crystal  system  functional  remark  result
F/Si(100)-(2×1) (two F per dimer, one on each atom)  one impact of a neutral 75 eV Ar atom, perpendicular incidence, impact site 0.1 Å from the centre of the largest hollow among the top atoms, path missing Si (1.2 Å below the top) by 1.89 Å and Si (2.5 Å below the top) by 0.15 Å, slab temperature 0 K, depth origin at the host's highest atom, increasing downward  r2SCAN molecular dynamics  one trajectory, not a mean  projectile nearest-neighbour distance after 0.7 fs 3.28 Å; projectile nearest-neighbour distance after 4.1 fs 2.96 Å; projectile nearest-neighbour distance after 7.5 fs 2.76 Å; projectile nearest-neighbour distance after 10.9 fs 2.70 Å; projectile nearest-neighbour distance after 14.4 fs 2.75 Å; projectile nearest-neighbour distance after 17.8 fs 2.33 Å
reconstructed β-Si<sub>3</sub>N<sub>4</sub>(0001) surface, free of adsorbates  one impact of a neutral 50 eV Ar atom, at 55° polar incidence onto a 0 K slab, trajectory passing 0.82 Å from N 0.5 Å below the top and 1.53 Å from Si 1.9 Å below the top, depths measured from the host's highest atom, positive downward, negative above  r2SCAN molecular dynamics  one trajectory, not a mean  projectile nearest-neighbour distance after 115.5 fs 3.80 Å